Q: What does r²SCAN give for hexagonal BaRh<sub>2</sub>Al<sub>9</sub> [P6/mmm, no. 191]?
A: The DOS at E<sub>F</sub> is 0.13 per eV per atom.

Task: estimate the r²SCAN result for orthorhombic Ru<sub>3</sub>Rh [Pmm2, no. 25].
Answer: DOS at E<sub>F</sub> 0.86 per eV per atom

Q: What does r²SCAN give for rhombohedral Li<sub>15</sub>Ta<sub>16</sub>O<sub>48</sub> [R3, no. 146]?
A: The DOS at E<sub>F</sub> is 0.17 per eV per atom.

Q: What does r²SCAN give for rhombohedral Y<sub>3</sub>Cu<sub>2</sub>Zn<sub>7</sub> [R-3m, no. 166]?
A: The DOS at E<sub>F</sub> is 0.54 per eV per atom.